## pristine (-111) facet of m-ZrO2, Cl atom (bonded to 2 Zr of the surface) of reacted SiH3Cl (split into SiH3 (on O) and Cl (on Zr)), 0.75 nm⁻² coverage
PBEsol ΔSCF on r2SCAN+rVV10 geometries results
remark: not checked against measurements; other products may be lower
Cl 2p3/2 BE shift (reference: Cl attached to Si in SiH3Cl vapor): -2.98 eV

## neutral W–O bond hydrolysis in WO2(OH)–OWO2OH (WO3 cluster model) in water, etchant at 1 mol/L, no additional explicit waters, hydrolysis path
ωB97M-V/C-PCM//B3LYP-D4 results
remark: this method missed its lab check; the change with temperature is unreliable; the metal has fewer neighbors than in many solids, so may react far more easily than its film; the metal may hold too few waters; ωB97M-V's barriers on metals are below measured ones; forms with a further bridge, which can be much lower, were left out
per-bond log10 TST rate (rate in s⁻¹) in water alone at T = 80 °C: 4.7
per-bond log10 TST rate (rate in s⁻¹) in water alone at T = 160 °C: 5.7

## Al2O3 on In3GaZn2O8 (both amorphous), Al on In's site with added H (charge +1; 6.9 Å into the amorphous In3GaZn2O8 from the interface; nearest its centre are O at 1.0 Å, Al at 1.4 Å and H at 1.4 Å) in a stack
PBEsol on HSE06 geometries results
remark: atoms' shifts narrowly missed their lab check; one small model of the interface
initial-state contribution to the defect-induced O 1s binding-energy shift of an atom 1.0 Å from the defect's center: 1.06 eV
initial-state contribution to the defect-induced O 1s binding-energy shift of an atom 2.0 Å from the defect's center: 0.12 eV
change in O 1s binding energy on introducing the defect (initial-state model, single atom, lower in value of 2 kinds of site 2.4 Å from the defect centre): -0.02 eV
defect-induced O 1s core-level binding energy shift (initial-state approximation, single atom at 2.4 Å from the defect centre, higher-valued of 2 groups there): 0.20 eV
initial-state contribution to the defect-induced O 1s binding-energy shift of an atom 2.5 Å from the defect's center: -0.09 eV
initial-state contribution to the defect-induced In 3d binding-energy shift of an atom 2.7 Å from the defect's center: 0.46 eV

## amorphous In-Zn oxide (In:Zn = 1:2), O atom (bonded to 1 In and 3 Zn; 3.22 Å from the defect) at interstitial H (charge -1; as H on metal; nearest metals Zn at 1.6 Å, Zn at 1.7 Å, In at 2.8 Å, Zn at 2.8 Å and Zn at 3.3 Å)
LAK on r2SCAN geometries results
remark: such values missed their lab check; a learned potential made the glass; usually not the lowest form at this charge
¹⁷O quadrupolar coupling constant C_Q: 2.66 MHz

## non-crystalline In–Ga–Zn oxide with [In]:[Ga]:[Zn] = 10:1:1, O atom (bonded to 3 In; 2.97 Å from the defect) at two interstitial H from a split H2 (charge 0; as one H on metal and a hydroxyl; the metals nearest to either H are In at 1.9 Å, In at 2.0 Å, In at 2.5 Å, In at 2.6 Å and In at 2.7 Å)
r2SCAN results
remark: such values missed their lab check; a learned potential made the glass
¹⁷O quadrupolar coupling constant C_Q: 5.60 MHz
quadrupole asymmetry parameter η: 0.14

## non-crystalline InGaZnO4, O atom (bonded to 1 In, 1 Ga and 2 Zn; 2.97 Å from the defect) at an O vacancy with one H 3.4 Å away (charge -1; as H on metal; the missing O was bonded to 3 In and 1 Ga; the metals nearest to the vacant site are Ga at 1.5 Å, Zn at 1.9 Å, Ga at 2.2 Å, Zn at 3.2 Å and Ga at 3.3 Å)
r2SCAN results
remark: not checked against measurements; a learned potential made the glass; metals trap two of the electrons, and in HSE06 such forms are almost never as stable as charge +1; without the cell's charged background, about 0.2 eV higher per unit of positive charge; with the core hole its sign may differ
initial-state contribution to the O 1s binding energy shift from the average over O atoms in the defect-free film: 0.11 eV
initial-state oxygen 1s core-electron binding energy minus that of the same atom without the defect: 0.08 eV

## initially bare Si(111), with adatoms and rest atoms (2×2), then modified (added H: 1.3 per nm²), recoil ejection of SiH from the surface, whole SiH group kicked along the outward surface normal, 3 Si–Si bonds to the surface, group's Si atom 1.49 Å below the topmost atom, 1.54 nm² cell, 0 K
r2SCAN results
remark: Bader's method divides the host's own bonds unreliably
Bader partial charge on the recoil silicon atom before it is kicked: 0.82 e
mean partial charge from Bader analysis on the silicon attached to it before momentum transfer: 0.04 e

## α-cristobalite SiO2(101) with a single-silanol density of 4.9 nm⁻², band of the C-H stretch of CH bonded to two C and Zr (5 modes per cell) at the reacting site after the step O-SiMe3* + ZrCp(NMe2)3 → O-Zr(C5H5)(NMe2)2* + SiMe3(NMe2) (earlier: SiMe3(NMe2) binds at O-H and loses NMe2 as HNMe2), computational cell 1.6 nm² in area
rev-vdW-DF2 results
remark: the product may have lower forms
average length of the stretching bonds: 1.090 angstrom

## monoclinic HfO2 (P21/c) alloyed with Sr and Nb at 6.25% and 12.5% of the metal sites, respectively, fully relaxed, single Hf26Nb4Sr2O64 SQS
LDA results
one third of the trace of the static dielectric tensor at fixed strain: 19.1
lowest principal static dielectric constant at constant strain: 15.3
ε2^S (static, ε1^S ≤ ε2^S ≤ ε3^S, principal values): 20.3
largest principal static εr at constant strain: 21.9

## single Mg adatom on diamond(111) passivated by one H per top-layer C atom
rev-vdW-DF2 results
remark: the same calculation in r2SCAN+rVV10 missed its lab check on metal adatoms
adsorption energy relative to the free atom (negative = bound): -0.145 eV

## gas-phase reaction RuCp2 + Si(OCH3)(OSiH3)3 → Ru(CH3O)Cp + Si(OSiH3)3(cyclo[CHCHCHCHCH]), second reactant: a molecular model of a methoxy group; surface modeled: silica
ωB97M-V//ωB97X-D3(BJ) results
remark: another of the model's groups binds in the highest saddle, which may lie too low
Eckart tunnelling factor κ at 100 °C for the highest TS: 1
Eckart tunnelling factor κ at 200 °C for the highest TS: 1
Eckart tunnelling factor κ at 300 °C for the highest TS: 1
Eckart tunnelling factor κ at 400 °C for the highest TS: 1

## HfO2 on InGaZn4O7 (both amorphous), O atom (bonded to 1 H at 1.00 Å, 1 Zn at 1.99 Å and 1 In at 2.08 Å; bonded to the added H; 2.1 Å into the amorphous InGaZn4O7 from the interface) at N on O's site with added H (charge +6; 4.0 Å into the amorphous InGaZn4O7 from the interface) in a stack
r2SCAN ΔSCF on HSE06 geometries results
remark: atoms' shifts narrowly missed their lab check; one small model of the interface; includes a wider rearrangement of the stack; an unsure alignment; atoms move off their sites
XPS binding-energy shift of O 1s from the same atom's defect-free value: 1.85 eV

## interstitial O near the a-Al2O3/a-InGaZn4O7 interface, 6.7 Å into amorphous InGaZn4O7 from interface 1, bonded to 2 O at charge +2 and to 1 Ga + 1 In + 2 Zn at charge -2
HISS results
remark: one site in one model; a metastable level in HSE06; the glass itself may hold the carrier; the same calculation in HSE06 missed its lab check
thermodynamic charge-state transition energy (0/-1) measured from the valence band top of amorphous InGaZn4O7: 2.57 eV

## wurtzite AlN, pair made of a nitrogen vacancy defect and silicon incorporated on the aluminum sublattice, charge -3, spin 1/2, about Cs symmetry, nucleus: Si with 3 Al at 2.32 to 2.35 Å and 2 N at 2.65 to 2.66 Å, part of the defect and with the most spin
HSE06 results
remark: the isotropic part lacks core polarization
²⁹Si principal hyperfine coupling constant (smallest in magnitude): -869 MHz
intermediate-magnitude principal value of the ²⁹Si hyperfine tensor: -873 MHz
largest-magnitude principal value of the ²⁹Si hyperfine tensor: -961 MHz

## cubic Y2O3 (Ia-3), pair made of zirconium incorporated on the yttrium sublattice and aluminum incorporated on the yttrium sublattice, charge +1, C1 symmetry, local vibrational mode: the 2nd highest of 2 found about its light atoms, mostly of atoms other than the defect's Al
r2SCAN results
remark: its lab check passed, but had no case like this; the structure may be metastable in r2SCAN
harmonic vibrational frequency: 656 1/cm
harmonic vibrational frequency with ¹⁸O substituted for ¹⁶O at an O site 1.82 Å from the defect Al atom: 639 1/cm

## zinc-blende GaAs (F-43m), pair made of silicon incorporated on the arsenic sublattice and selenium incorporated on the arsenic sublattice, charge 0, atom: Se with 4 Ga at 2.54 to 2.60 Å, part of the defect
r2SCAN results
net Bader charge on Se in the ground state: -0.74 e

## the gas-phase ligand exchange SnCl2 + Ga(CH3)3 → Sn(CH3)Cl + Ga(CH3)2Cl
collision-limit rate theory on PW6B95-D3(BJ)//ωB97X-D3(BJ) results
remark: not checked against measurements; no saddle was found, and the real rate may be far lower
upper bound on log10 k_HPL at 100 °C (k in cm³/molecule/s): -10.4
upper bound on log10 k_HPL at 200 °C (k in cm³/molecule/s): -10.1
upper bound on log10 k_HPL at 300 °C (k in cm³/molecule/s): -10.0
upper bound on log10 k_HPL at 400 °C (k in cm³/molecule/s): -9.8

## α-quartz GeO2 (P3121), interstitial H next to interstitial H, charge +1, spin 1/2, about C1 symmetry, nucleus: H with 1 O at 0.98 Å, part of the defect, 2.47 Å from the atom with the most spin
DD-PBE0 on HSE06 geometries results
remark: this charge is never the stable one
A_iso(¹H): -2.30 MHz
¹H anisotropic hyperfine constant b (A∥ = a + 2b): 3.25 MHz
net spin within the atom's Voronoi cell: 0.003 electrons

## non-crystalline In–Ga–Zn oxide with [In]:[Ga]:[Zn] = 1:3:6, O atom (bonded to 2 Ga and 1 Zn; 2.86 Å from the defect) at an O vacancy holding one H (charge +1; as H on metal; the missing O was bonded to 1 Ga and 3 Zn; nearest metals Ga at 1.7 Å, Zn at 2.0 Å, Zn at 2.1 Å, Zn at 2.6 Å and Zn at 3.4 Å)
r2SCAN results
remark: not checked against measurements; a learned potential made the glass; without the cell's charged background, about 0.2 eV higher per unit of positive charge; with the core hole its sign may differ
initial-state contribution to the O 1s binding energy shift from the average over O atoms in the defect-free film: -0.06 eV
initial-state oxygen 1s core-electron binding energy minus that of the same atom without the defect: 0.09 eV

## CH2 adsorbed on Mo(110) precovered with 1.7 C6H6 per nm², 1.75 nm² cell
rev-vdW-DF2 results
remark: this method missed its lab check on clean surfaces; the clean surface's cell may differ in width
adsorption energy penalty vs. the clean surface (positive = weaker binding): -0.04 eV

## pristine anatase TiO2(101), F atom (bonded to C, and to Ti of the surface) of intact adsorbed hexafluoroacetylacetone (enol), 0.86 nm⁻² coverage
HSE06 ΔSCF on r2SCAN+rVV10 geometries results
remark: its lab check passed, but had no case like this; at best metastable, as a reacted form is lower
EB(F 1s) (adsorbate-free surface E_vac = 0, calibrated to one experimental line): 692.93 eV

## amorphous oxide of In and Ga in the atomic ratio 2:1, H atom (neighbours Ga at 1.67 Å (which has 4 O), In at 2.07 Å (5 O); nearest O at 2.36 and 2.39 Å) at an O vacancy holding one H (charge -1; as H on metal; the missing O was bonded to 3 In and 1 Ga; nearest metals In at 1.9 Å, Ga at 2.1 Å, In at 2.1 Å, In at 2.6 Å and In at 3.3 Å)
HSE06 on r2SCAN geometries results
remark: such values missed their lab check, which had only other elements; a learned potential made the glass; the structure isn't a minimum in HSE06; it may ionize in a larger cell; metals trap two of the electrons, and in HSE06 such forms are almost never as stable as charge +1
nuclear quadrupole coupling constant C_Q of ²H: 0.053 MHz
quadrupole asymmetry parameter η: 0.51

## amorphous In-Ga-Zn oxide (In:Ga:Zn = 2:1:2), Ga atom (bonded to 4 O; 3.60 Å from the defect) at an O vacancy with one H 2.3 Å away (charge -1; as H on metal; the missing O was bonded to 2 In and 1 Zn; the metals nearest to the vacant site are In at 1.6 Å, In at 1.8 Å, Zn at 2.3 Å, Zn at 2.8 Å and Zn at 3.3 Å)
r2SCAN results
remark: such values missed their lab check; a learned potential made the glass; metals trap two of the electrons, and in HSE06 such forms are almost never as stable as charge +1
gallium-71 quadrupolar coupling C_Q: 30.1 MHz
quadrupole asymmetry parameter η: 0.19

## CoH(PF3)3 adsorbed on Co/Si-terminated CoSi2(110)
rev-vdW-DF2 results
net Bader charge of the adsorbate: -0.45 e
adsorbate-induced work function change, one adsorbate per 1.62 nm²: 0.30 eV
harmonic ν_max of the adsorbate: 1423 1/cm